Pca2_1 HfO₂ (111) slab in vacuum (5 cation layers), polar axis c, at +1.5% biaxial strain, bare | r²SCAN+rVV10 (remark: not checked against measurements) | mean cation–O bond length for 2-coordinate O on the negatively polarized surface 1.99 Å | mean Bader charge q_B of oxygen with 2 cation neighbours at the negatively polarised face -1.25 e | mean cation–O bond length for 3-coordinate O on the negatively polarized surface 2.15 Å | mean Bader charge q_B of oxygen with 3 cation neighbours at the negatively polarised face -1.34 e | mean cation–O bond length for 4-coordinate O on the negatively polarized surface 2.20 Å | mean Bader charge q_B of oxygen with 4 cation neighbours at the negatively polarised face -1.33 e
unsupported 4-cation-layer ZrO₂ (100) slab cleaved from the monoclinic P21/c phase, bare | r²SCAN+rVV10 (remark: not checked against measurements) | average bond length d_avg of surface O coordinated to 2 metal atoms 1.98 Å | mean net Bader charge of surface O coordinated to 2 metal atoms -1.21 e | average bond length d_avg of surface O coordinated to 4 metal atoms 2.24 Å | mean net Bader charge of surface O coordinated to 4 metal atoms -1.39 e